Compound	Space group	Method	Debye temperature from elastic wave velocities [K]
AgPdZr4	Cmmm, No. 65	DFT (PBEsol)	287.3
ordered CdSn0.5Si0.5P2	I-4, No. 82	DFT (PBEsol)	323.3